First-principles data

When ZnSe (F-43m) is measured, the surface energy is 0.6 J/m² ((110) face, fracture energy, fracture experiments). We ran r²SCAN+rVV10 on hexagonal ZnSe and found that its flatness of the equilibrium shape is 1 and its mean surface energy of the equilibrium shape is 0.60 J/m².
When Ba5 Cs1 Nb1 Sb24 Ti17 (space group Fmm2) is calculated with r²SCAN+rVV10, the flatness of the equilibrium shape is 4.62 and the formation energy of a 5 nm particle is -0.605 eV per atom.
We ran r²SCAN+rVV10 on As1 La3 Te3 (space group R3c) and found that its flatness of the equilibrium shape is 1.
When Ge1 Ni2 O4 (space group Fd-3m) is calculated with r²SCAN+U, the flatness of the equilibrium shape is 1 and the elongation of the equilibrium shape is 1.
We ran r²SCAN+rVV10 on C48 Ga8 Li19 (space group P-3m1) and found that its flatness of the equilibrium shape is 8.37, its share of the equilibrium shape on its main form of face is 82 %, its mean surface energy of the equilibrium shape is 0.58 J/m² and its sphericity of the equilibrium shape is 0.48.
We ran r²SCAN+rVV10 on S1 V1 (space group Pmmn) and found that its flatness of the equilibrium shape is 1.05.
We ran r²SCAN on Bi1 Mo1 O5 Tl1 (space group P-1) and found that its flatness of the equilibrium shape is 1.43, its share of the equilibrium shape on its main form of face is 34 %, its mean surface energy of the equilibrium shape is 0.21 J/m² and its formation energy of a 5 nm particle is -1.646 eV per atom.
We ran r²SCAN on K1 N12 Na1 Sr4 Ta2 Ti4 (space group P4/nmm) and found that its flatness of the equilibrium shape is 5.8, its share of the equilibrium shape on its main form of face is 74 %, its mean surface energy of the equilibrium shape is 0.47 J/m² and its formation energy of a 5 nm particle is -1.311 eV per atom.
When YB3O6 (space group P21) is calculated with r²SCAN, the flatness of the equilibrium shape is 1.15, the share of the equilibrium shape on its main form of face is 29 % and the mean surface energy of the equilibrium shape is 1.10 J/m².
We ran r²SCAN on Mo1 O2 (space group I4/m) and found that its flatness of the equilibrium shape is 1, its elongation of the equilibrium shape is 1.37 and its formation energy of a 5 nm particle is -1.912 eV per atom.
When La1 N3 W1 (space group R3c) is calculated with r²SCAN, the flatness of the equilibrium shape is 1.